At the time-dependent LDA level, the iridium platinum boride Ir₂Pt₇B (R3m, #160) shows an energy of the dominant peak in the electron energy-loss spectrum from time-dependent DFT of 32.8 eV. At the time-dependent LDA level, Li₂MgSiS₄ (Pnma, #62) shows an energy of the dominant peak in the electron energy-loss spectrum from time-dependent DFT of 18.0 eV.